First-principles data

Task: estimate the r2SCAN+rVV10 result for monoclinic (P21/c) Hf0.5Zr0.5O2 with Lu on 6.25% of the cation sites and compensating vacancies on 1.56% of the O sites (stress-free, one quasi-random Hf15Zr15Lu2O63 cell).
Answer: monoclinic angle 99.1 degrees and volume per cation site 34.90 Å³

Q: What does rev-vdW-DF2 give for the decomposition of surface-bound CH2C(O)CHCHCHCH to surface-bound CHCHCHCHC(CH)O and hydrogen adatom on Ir(211) (remark: not checked against measurements)?
A: The reaction energy (each species adsorbed separately) is -0.31 eV.

Q: What does r2SCAN+rVV10 give for imidazole adsorbed on diamond(100)-(2×1), with one H on each dimer atom (coverage 0.99 per nm², intact)?
A: The shortest nonbonded distance from adsorbate C to surface H is 2.63 Å.

Task: estimate the r2SCAN-D4//PBE0-D3(BJ) result for the gas-phase reaction Hf(NEt2)(OMe)3 → HfH(OMe)3 + EtN=CHMe (remark: not checked against measurements; the saddle lies below the separated products).
Answer: activation enthalpy at 298 K (one step) 149.5 kJ/mol

Task: estimate the LAK + Boltzmann transport with a constant mean free path result for PtSn4-type Sn4Ir (after r2SCAN structural relaxation, unit cell with c < a < b) (remark: the same calculation in r2SCAN missed its lab check).
Answer: ordinary weak-field Hall coefficient at 295 K (negative if electron-like) (field along a) 7.34 ×10⁻¹⁰ m³/C, ordinary weak-field Hall coefficient at 295 K (negative if electron-like) (field along b) 4.40 ×10⁻¹⁰ m³/C, ordinary weak-field Hall coefficient at 295 K (negative if electron-like) (field along c) 6.87 ×10⁻¹⁰ m³/C and ordinary weak-field Hall coefficient at 295 K (negative if electron-like) (averaged over directions) 6.21 ×10⁻¹⁰ m³/C

Task: estimate the PBEsol ΔSCF on r2SCAN+rVV10 geometries result for a C atom (bonded to 3 H and C; C-C 1.53 Å; one of 2 alike) of gaseous N,N'-diisopropyl-N'',N''-dimethylguanidine (Hguan) (isolated-molecule calculation).
Answer: core-level C 1s binding energy (from the vacuum level, calibrated to one measured line) 290.37 eV and core-level C 1s binding-energy shift (relative to C bonded to 4 H in gaseous CH4) -0.47 eV

Q: What does r2SCAN+rVV10 give for an adatom of O on free-standing monolayer ZrNCl (β) (remark: the same atoms are lower as another defect; not checked against measurements)?
A: The formation energy when neutral (from O2 gas) is 1.37 eV.

Task: estimate the transition-state theory on HSE06-D3(BJ)//r2SCAN+rVV10 result for bis(ethylbenzene)molybdenum adsorbed on amorphous SiO2 with 4.1 OH per nm² (1.45 nm² cell) (remark: not checked against measurements; one patch of a glass that a learned potential made; the slab has a lower form).
Answer: Arrhenius activation energy of molecular desorption (250 °C) 1.18 eV, log10 of the rate constant of molecular desorption in s⁻¹ (150 °C) 4.4, log10 of the rate constant of molecular desorption in s⁻¹ (250 °C) 7.1, log10 of the rate constant of molecular desorption in s⁻¹ (350 °C) 8.9 and log10 of the rate constant of molecular desorption in s⁻¹ (450 °C) 10.2